First-principles data

compound	case	functional	remark	forward activation barrier from the adsorbed reactant [eV]
surface reaction CH₃C_ads → CH₃_ads + C_ads over Ir(100)	-	rev-vdW-DF2	this method missed its lab check	1.44
the reaction Rh(EtCp)(cod)* → Rh(cod)* + (EtCp)* on Rh(211) precovered with 7.9 O per nm²	1.78 nm² cell, cod: 1,5-cyclooctadiene	RPBE//rev-vdW-DF2	the reactant is unbound in this method, so this means little	1.50